DFT results

formula	symmetry	system	theory	remark	result
tetragonal CsFe$_2$P$_2$	I4/mmm	-	DFT-PBEsol	-	elastic stiffness c33 72.77 GPa; elastic stiffness c44 28.20 GPa; polycrystalline Poisson's ratio ν (Hill average) 0.233; longitudinal wave speed c$_L$ in a polycrystal 4.601 km s⁻¹; aggregate shear-wave velocity V$_S$ 2.715 km s⁻¹; elastic Debye temperature θ$_D$ 331.7 K
AuCd2AlTe4	I-42m	-	DFT (LDA)	doubtful: it includes the strain energy of another functional's geometry	formation energy -0.30 eV atom⁻¹
CH8N4O4S	P-1	at 0.5 GPa	r2SCAN+rVV10	doubtful	hole conductivity effective mass (directional harmonic mean) 5.018 m₀
trigonal HfPt$_2$S$_2$Se$_4$	P$\bar{3}$m1	-	MS0	doubtful: it includes the strain energy of another functional's geometry	formation energy -0.82 eV atom⁻¹
monoclinic Cu$_4$ZrSnSe$_6$	Cm	-	MACE-MPA-0 (machine-learned potential)	-	atomic volume 23.9 Å^3/atom
monoclinic LaInCu$_2$Te$_4$	P2/m	-	hybrid DFT (HSE06)	-	theoretical direct band gap 0.487 eV; median optical transition energy 3.524 eV
monoclinic C$_4$H$_9$Cl$_2$F$_3$O$_3$PTeSb	P2$_1$/c	-	SevenNet-l3i5+D3(BJ) (machine-learned potential)	-	atomic volume 13.1 Å^3/atom
orthorhombic Pt$_2$B	Pnnm	-	DFT (LDA)	doubtful: it includes the strain energy of another functional's geometry	formation energy -0.25 eV atom⁻¹
RhSeSO8	Cm	at 8 GPa	SCAN+rVV10	-	total magnetic moment per atom 0.09 Bohr magnetons per atom
monoclinic BaGd$_2$Se$_3$	C2/m	-	HISS	-	highest spin magnetic moment among all atomic sites 7.167 Bohr magnetons
orthorhombic BaMn$_3$O$_4$	Cmmm	-	PBEsol+DMFT	-	largest long-lived d-shell local moment in the paramagnetic state 4.783 Bohr magnetons; largest instantaneous d-shell magnetic moment 4.805 Bohr magnetons
tetragonal Ag$_4$SeF$_2$	I4/mmm	-	DFT (r2SCAN)	-	formation energy -0.61 eV atom⁻¹
tetragonal Fr$_2$AsOF$_5$	I4mm	under 4.5 GPa pressure	r2SCAN+D3(BJ)	-	atomic volume 18.3 Å^3/atom
tetragonal IrRh$_6$Zn	P4/mmm	-	DFT-PBEsol	doubtful: the average over energy may be far from the value at the Fermi level itself, and can even change the other way	electronic density of states near the Fermi level (within about 0.2 eV) 0.961 states/eV per atom
CHF3	P63	at 3 GPa	optPBE-vdW	doubtful	hole conductivity effective mass (directional harmonic mean) 6.785 m₀
hexagonal V$_6$CuTeSe	P$\bar{6}$	-	SevenNet-l3i5 (machine-learned potential)	doubtful: it relaxed to a cell whose proportions differ from the given one's by over 8%	elastic stiffness c44 52.38 GPa; polycrystalline Poisson's ratio ν (Hill average) 0.383; longitudinal wave speed c$_L$ in a polycrystal 5.317 km s⁻¹; aggregate shear-wave velocity V$_S$ 2.316 km s⁻¹; elastic Debye temperature θ$_D$ 317.8 K